Simulation summary

CaSb2F12 (C2), sheet, 2 layers
functional: HSEsol
calculated lowest direct band-gap energy E_dir: 7.320 eV